Formula; Symmetry; Case; Functional; Remark; Result
single Al-for-Ti substitution 4.2 Å deep in the Si-terminated C49-TiSi2(021) slab; -; axes a < c < b; rev-vdW-DF2; "this method missed its lab check on pure metals; the real surface would probably be partly covered by its own adatoms"; E_f(Al_Ti) with respect to solid Al and Ti 3.48 eV
Ta; No. 229; vacancy-trapped carbon, C at a site neighboring 6 Ta; r2SCAN+rVV10 on rescaled r2SCAN geometries; not checked against measurements; "interstitial C–vacancy binding energy without zero-point correction (positive = attractive) 0.45 eV; energy released when the vacancy captures an interstitial C atom (positive if exothermic, with r²SCAN zero-point correction) 0.45 eV"
isolated bismuth adatom on an unsupported 2H-MoS2 monolayer; -; -; HSE06; such values missed their lab check; "ε(+/0) − E_v 0.87 eV; E_c − ε(+/0) 1.35 eV; vacuum-referenced (+1/0) charge transition level -5.50 eV"
Mo3Si; Pm-3n; Mo on Si's site paired with one Si vacancy; r2SCAN; this method missed its lab check on diffusion in compounds; effective energy of formation of the defect at 300 °C, stoichiometric crystal 4.94 eV
titanium-doped HfO2, orthorhombic, space group Pbcn (No. 60), 6.25% cation-site doping; -; polar-phase (001) in-plane lattice, ε_∥ = -1%, this phase in its lowest-energy epitaxial orientation, single quasirandom Hf30Ti2O64 supercell; r2SCAN+rVV10; not checked against measurements; ΔE relative to the polar Pca2_1 film 38.3 meV per formula unit
reaction [WO4]²⁻ + C2H5NO2 ⇌ [WO3(C2H4NO2)(OH)]²⁻ in aqueous solution; -; ligand, in any protonation state: glycinate; r2SCAN-D4/SMD//B3LYP-D4 with no outer waters; not checked against measurements, and ωB97M-V/SMD's mean absolute error on binding constants is 8.1 log units; log_10 K (25 °C) -1.1
initially unpassivated, dimerized diamond (100) in the symmetric (2×1) structure, after adsorbing 15.8 hydrogen atoms per nm²; -; removal of one surface atom as CH2(g), surface unit cell of 1.01 nm²; r2SCAN+rVV10; "not checked against measurements; an upper bound; r2SCAN+rVV10's magnetism here may be an artefact"; energy cost of removal at the easiest site found, with any ligands abstracted from the surface 9.88 eV
TiN(001)/amorphous HfO2/TiN(001) with an excess of 5.2 O atoms nm⁻²; -; "added N atom (bonded to 1 N at 1.38 Å, 2 Ti at 1.99 to 2.04 Å and 1 Hf at 2.28 Å; 1.2 Å outside the electrode's outer plane) at interstitial N (1.2 Å outside the electrode's outer plane) in a stack"; LAK ΔSCF on r2SCAN geometries; "atoms' shifts narrowly missed their lab check; one small model of the interface; the stack has a lower, rebuilt form; includes a wider rearrangement of the stack"; "N 1s BE (vs. E_F, calibrated to one measured line) 397.32 eV; N 1s binding energy shift with respect to the average peak position within the electrode without the defect 0.08 eV"
single gas-phase pair of neutral Xe and Tl atoms; -; classical trajectories on the repulsive branch of the lowest potential curve found, Tl impinging on stationary Xe, laboratory impact energy; scalar-relativistic r2SCAN; not checked against measurements; "nuclear stopping cross section at 256 eV 768 eV Å²; nuclear stopping cross section at 767 eV 1480 eV Å²; nuclear stopping cross section at 2557 eV 2870 eV Å²; nuclear stopping cross section at 7670 eV 4790 eV Å²"
gaseous GaMe3(NMe3)⁺; -; doublet, cation of: trimethyl(trimethylamine)gallium; ωB97X-D3(BJ); -; zero-point energy E_ZP 6.277 eV
gaseous IrO2; -; partial pressure 10 Pa in 100 Pa of N2; unimolecular rate theory on ωB97M(2)//PBE0-D3(BJ); "the same calculation in ωB97M-V missed its lab check on main-group rates; far from the other functionals"; "log10(k_tot/s⁻¹) for one-step unimolecular decomposition at 100 °C -62.1; log10(k_tot/s⁻¹) for one-step unimolecular decomposition at 200 °C -46.9; log10(k_tot/s⁻¹) for one-step unimolecular decomposition at 300 °C -37.1; log10(k_tot/s⁻¹) for one-step unimolecular decomposition at 400 °C -30.2"
InGaZnO4 quenched into the amorphous state at 270 K ps⁻¹; -; "Zn atom (bonded to 3 O; to 4 O without the defect; 2.39 Å from the defect) at an O vacancy holding one H (charge +1; as H on metal; the missing O was bonded to 1 In, 1 Ga and 2 Zn; nearest metals Ga at 1.9 Å, Zn at 2.4 Å, Zn at 2.5 Å, In at 2.8 Å and Ga at 3.3 Å)"; HSE06 on r2SCAN geometries; "such values missed their lab check; a learned potential made the glass"; electric quadrupole interaction constant C_Q(⁶⁷Zn) 48.7 MHz
Ta_W–H_ad complex in free-standing monolayer 2H-WSe2; -; -; rev-vdW-DF2; "the same atoms are lower as another defect; a lower bound, as the guest's own compounds aren't counted; not checked against measurements"; "neutral-state formation energy ΔH_f (W-rich limit, Ta in equilibrium with bcc Ta and H with H2 gas) 0.01 eV; neutral-state formation energy ΔH_f (Se-rich limit, Ta in equilibrium with bcc Ta and H with H2 gas) -1.47 eV"
bare cobalt(0001); -; inhibitor layer of 3-hexyne (bound by hexyne → C6H9* + ½ H2), A = 1.47 nm², θ = 0.7 molecules nm⁻²; r2SCAN+rVV10; -; "van der Waals footprint of the molecules as a fraction of the surface area 0.24; diameter of the largest gap in the layer 8.2 Å; average height of each molecule's highest atom above the surface 4.5 Å"
adsorbate-free (111) surface of CoSi2 with Si/Co/Si as its top three atomic layers; -; "C atom (in CO; bonded to O, and to Co of the surface) of reacted COS (split into CO (on Co) and S (on Co and Si)), adsorbed at a surface density of 0.91 × 10¹⁴ per cm²"; r2SCAN on r2SCAN+rVV10 geometries; other products may be lower; "initial-state Bader charge of C (no core hole) 0.85 e; Bader charge of C with the core hole (hole charge included) 0.16 e; core-hole-induced increase in the adsorbate's Bader electron count (overestimates CT) 1.09"
corundum (Al2O3); -; Si-H pair (Si_Al–H_i), charge -1, spin 1/2, about C3 symmetry, nucleus: O with 4 Al at 1.85 to 1.98 Å, 3.94 Å from the atom with the most spin, mean of 3 alike; HSE06; -; "smallest-magnitude principal value of the ¹⁷O hyperfine tensor -4.17 MHz; ¹⁷O principal hyperfine coupling constant (middle by magnitude) -4.22 MHz; largest-magnitude principal value of the ¹⁷O hyperfine tensor -5.52 MHz; core-polarisation term of the isotropic ¹⁷O HFCC 0.19 MHz"